RbO8 in P4/mmm / DFT (r2SCAN) / density of states within about 0.4 eV of the Fermi energy 0.400 states/eV per atom
MnPtTe4 in P2/m / DFT (r2SCAN) / density of states within about 0.4 eV of the Fermi energy 0.416 states/eV per atom / near-EF spin polarization 10.57 % / max. atomic spin moment ms 3.392 Bohr magnetons
IrBa3NaO6 in R-3c / vdW-DF2 / density of states within about 0.4 eV of the Fermi energy 0.410 states/eV per atom / near-EF spin polarization -60.41 % / max. atomic spin moment ms 1.022 Bohr magnetons
V4W3Mn in P4/mmm, neutral V-on-Mn antisite, 32-atom cell / DFT (r2SCAN) / density of states within about 0.4 eV of the Fermi energy 0.769 states/eV per atom
BiSc4Te3 in I4/mmm, In replacing Bi, on 1 of 4 sublattice sites / DFT (PBEsol) / density of states within about 0.4 eV of the Fermi energy 0.616 states/eV per atom
AlGa2N2P in P3m1, neutral Ga-site vacancy (next to 1 N), simulation box of 24 atoms / TPSS / density of states within about 0.4 eV of the Fermi energy 0.142 states/eV per atom
TlPdYb in P31m, In replacing Tl, on 1 of 9 sublattice sites / DFT (LDA) / density of states within about 0.4 eV of the Fermi energy 0.439 states/eV per atom
Nb3As2P in Imm2, neutral As-on-P antisite, simulation box of 36 atoms / BEEF-vdW / density of states within about 0.4 eV of the Fermi energy 0.283 states/eV per atom
anti-ThCr2Si2-type BiLa2O2 / AM05 / density of states within about 0.4 eV of the Fermi energy 0.162 states/eV per atom
Zn8Ag2Ir in Immm / MVS / density of states within about 0.4 eV of the Fermi energy 0.242 states/eV per atom
TiHfAs in I4/mmm / LDA (VWN) / density of states within about 0.4 eV of the Fermi energy 0.570 states/eV per atom
orthorhombic WP, Ag replacing W, on 1 of 16 sublattice sites / hybrid DFT (HSE06) / density of states within about 0.4 eV of the Fermi energy 0.327 states/eV per atom
Zn3Ni2Ti2 in R-3m, Pt replacing Ni, on 1 of 8 sublattice sites / DFT (r2SCAN) / density of states within about 0.4 eV of the Fermi energy 0.456 states/eV per atom
NiVZr6O2 in Amm2 / DFT (PBEsol) / density of states within about 0.4 eV of the Fermi energy 0.831 states/eV per atom / near-EF spin polarization -3.33 % / max. atomic spin moment ms 0.343 Bohr magnetons / ΔH_mix relative to Zr3NiO (Cmcm) and Zr3VO (Cmcm) -1.514 meV per atom
GeSi7 in R-3m / BLYP / density of states within about 0.4 eV of the Fermi energy 0.465 states/eV per atom
Re4YSi2 in P42/mnm, Ga replacing Si, on 1 of 8 sublattice sites / rev-vdW-DF2 / density of states within about 0.4 eV of the Fermi energy 0.471 states/eV per atom